cadmium selenide (space group P63mc), wurtzite-type, stretched along [2-1-10] with transverse and shear stresses relaxed to zero | r²SCAN | lateral strain in the [0001] direction at 1% elongation: -0.2 % | lateral strain in the [0001] direction at 2.5% elongation: -0.6 % | lateral strain in the [0001] direction at 5% elongation: -1.3 % | lateral strain in the [0001] direction at 7.5% elongation: -1.9 % | lateral strain in the [0001] direction at 10% elongation: -2.7 % | lateral strain in the [0001] direction at 12.5% elongation: -3.6 %
zirconium carbide (space group Fm-3m), Na impurity, chemical-potential range limited by precipitation of the pure elements or by vacancies forming spontaneously, without other compounds as competing phases | r²SCAN (remark: this method missed its lab check) | activation energy for Zr-vacancy-mediated diffusion at equilibrium under Zr-rich conditions, referenced to the most stable site: 9.91 eV | C-rich equilibrium activation enthalpy of diffusion via V_Zr, with its most stable site as the zero of energy: 8.77 eV
clean niobium (110) surface, ordered monolayer of the phosphonic acid C4H11O3P (R-PO(OH)2 → RPO3H* + ½ H2, R = butyl), areal density 5.21 nm⁻², 2-molecule supercell | optB88-vdW on rev-vdW-DF2 geometries (remark: not checked against measurements; noisy by about 0.05 eV) | WF of the uncoated surface: 4.70 eV
diamond cubic Si (space group Fd-3m), Zn on Si's site next to interstitial Co, charge 0, spin 1/2, about Cs symmetry, nucleus: Si with 4 Si at 2.34 to 2.36 Å, 4.8 Å from the atom with the most spin | r2SCAN on HSE06 geometries (remark: the ground state is unsure; may be spin-contaminated; the isotropic part lacks core polarization) | isotropic hyperfine constant a(²⁹Si): 19.8 MHz | axial spin-dipolar term b of the ²⁹Si A-tensor (A∥ = a_iso + 2b): 4.39 MHz
cobalt monosilicide (space group P213), isolated 0.76 nm thick (111) slab, top surface Co-terminated (cut 0.71 Å above the next Si layer), bottom surface different, 12 atomic layers, ordered Cl coverage of 3 nm⁻² on top only, 300 K, I ∥ [10-1], atomic-sphere projected | r²SCAN (remark: magnetic here, unlike the bulk, perhaps spuriously; functionals differ widely on its moments) | ballistic conductance projected onto the Cl adsorbate, normalized to the total: 0.7 % | ballistic conductance projected onto layer 1 from the top (Co), normalised to the total: 7.0 % | ballistic conductance projected onto layer 2 from the top (Si), normalised to the total: 4.6 % | ballistic conductance projected onto layer 3 from the top (Co), normalised to the total: 18.9 % | ballistic conductance projected onto layer 4 from the top (Si), normalised to the total: 1.5 % | ballistic conductance projected onto layer 5 from the top (Co), normalised to the total: 6.1 %
decomposition of adsorbed CH3N(C)CHCO to adsorbed CH3N(C)CH and adsorbed CO on the Co(0001) surface | optB88-vdW//rev-vdW-DF2 (remark: not checked against measurements) | ΔrE for separately adsorbed species: -0.10 eV
α-cristobalite SiO2(101) with 4.9 Q3 silanols (single Si-OH) per nm², reaction O-VOCl2* + NH3 → O-VOCl(NH2)* + HCl (co-reactant's ligand exchange; following O-H* + VOCl3 → O-VOCl2* + HCl; the grafted V is bonded to one O of the surface), 1.63 nm² supercell | RPBE//r2SCAN+rVV10 (remark: r2SCAN+rVV10 missed its lab check on barriers) | energy barrier measured from the adsorbed state: 1.28 eV | ETS relative to separated reactants: 0.96 eV | backward barrier from the adsorbed products: 0.38 eV | energetic span δE, max(Ej − Ei) with state j after state i, desorption included: 1.28 eV
4H-silicon carbide (space group P63mc), B(C)–Ge(Si) complex, 4H polytype, charge +1, spin 1, on the hexagonal site of Si and the quasi-cubic site of C, about C1 symmetry, nucleus: Ge with 3 C at 1.94 to 1.96 Å and 1 B at 2.04 Å, part of the defect, 2.04 Å from the atom with the most spin | PBEsol on HSE06 geometries (remark: the ground state is unsure; the sign means little, as η is near 1) | e²qQ/h of ⁷³Ge: 13.4 MHz
amorphous Al2SiO5, reaction Al-O + H2 → Al-H + H-O of one molecule with one Al-O bond, at one 1.92 Å bond picked for a low transition state, with the attacked Al bonded to 5 O, and the leaving O to 3 Al at angles of 124° and 127° to the bond | rev-vdW-DF2 on r2SCAN+rVV10 geometries (remark: not checked against measurements; a learned potential made the glass; the search is unsure in glasses with a metal) | reactant complex energy with respect to the isolated molecule and the empty glass: -0.17 eV
amorphous gallium zinc oxide with an atomic Ga:Zn ratio of 2:1, Zn atom (bonded to 5 O; 2.48 Å from the defect) at interstitial H (charge -1; as H on metal; nearest metals Ga at 1.6 Å, Zn at 2.5 Å, Zn at 3.0 Å, Zn at 3.1 Å and Zn at 3.2 Å) | r²SCAN (remark: not checked against measurements; a learned potential made the glass; usually not the lowest form at this charge; without the cell's charged background, about 0.2 eV higher per unit of positive charge; with the core hole its sign may differ) | Zn 1s binding energy shift in the initial-state approximation, relative to the Zn mean in the pristine film: -0.14 eV | initial-state Zn 1s core-level shift (CLS) from the same atom's binding energy in the pristine structure: -0.04 eV
gas-phase reaction Ru(C2H5)Cp(CO)2 + Si(OH)(OSiH3)3 → Ru(C2H5)(OH)(CO)2 + Si(OSiH3)3(cyclo[CHCHCHCHCH]), second reactant: a molecular model of a lone silanol; surface modeled: silica | ωB97X-D3(BJ) | Ru–C interatomic distance for the bond that reacts in the first reactant: 2.25 Å | MBO(Ru–C) for the reacting bond in the first reactant: 1.82 | Ru Hirshfeld charge (first reactant): 0.33 e | second reactant's reacting Si–O bond length: 1.63 Å | MBO(Si–O) for the reacting bond in the second reactant: 1.34 | Hirshfeld charge of the reacting Si atom in the second reactant: 0.61 e
gas-phase dissociative ionization of AlBr3(py) forming the AlBr2(py)⁺ fragment ion and neutral atomic Br plus 2 e⁻, py: pyridine | CCSD(T)//ωB97X-D3(BJ) (remark: not checked against measurements) | thermochemical threshold at 0 K: 10.04 eV
reactant adduct in the vapor-phase ligand-exchange step NiCl2 + Zn(C2H5)2 → Ni(C2H5)Cl + Zn(C2H5)Cl, triplet spin state | PBE0-D3(BJ)//ωB97X-D3(BJ) (remark: not checked against measurements) | enthalpy relative to the separated reactants at 298 K: -32.0 kJ/mol
amorphous indium zinc oxide with an atomic In:Zn ratio of 5:1, O atom (neighbours In at 2.10 Å (which has 5 O), In at 2.11 Å (5 O), In at 2.14 Å (5 O); 1.68 Å from the defect) at an O vacancy (charge +2; the missing O was bonded to 3 In and 1 Zn; nearest metals In at 2.2 Å, In at 2.3 Å, Zn at 2.7 Å, In at 2.7 Å and In at 3.4 Å), 1 eV broadening applied, energy calibrant: measured ZnO peak | LAK with a full core hole on r2SCAN geometries (remark: such values missed their lab check; a learned potential made the glass) | O K-edge absorption threshold (taken at a cross-section of 0.25 Mb): 531.24 eV | O K-edge XAS centroid (528–548 eV): 538.25 eV | O K-edge XAS peak position (1st of 3 peaks): 532.7 eV | O K-edge NEXAFS peak energy (2nd peak out of 3): 535.7 eV | O K-edge absorption peak energy (3rd of 3 peaks): 546.8 eV
amorphous indium gallium zinc oxide with an atomic ratio of In:Ga:Zn = 3:2:1, O atom (bonded to 3 In and 1 Zn; 3.46 Å from the defect) at an O vacancy (charge 0; the missing O was bonded to 2 In, 1 Ga and 1 Zn; nearest metals Ga at 1.5 Å, In at 2.1 Å, In at 2.6 Å, Zn at 2.9 Å and Zn at 3.0 Å) | r²SCAN (remark: not checked against measurements; a learned potential made the glass; with the core hole its sign may differ) | O 1s binding energy shift in the initial-state approximation, relative to the O mean in the pristine film: -0.15 eV | initial-state O 1s core-level shift (CLS) from the same atom's binding energy in the pristine structure: -0.21 eV
interstitial O near SiO2 on the (0001) and (000-1) faces of 4H-SiC, 0.7 Å into the amorphous SiO2 from interface 1, the Si face, (0001), of 4H-SiC against SiO2, bonded to 1 C + 1 Si at charge +2, bonded to 1 Si at charge -2 | HSE (remark: one site in one model) | net magnetic moment (spin only) in charge state 0: 0.00 μ_B | shortest bond distance from the O atom, to a neighbouring C, charge state 0: 1.455 Å | intrinsic atomic orbital charge, O atom, q = 0: -0.64 e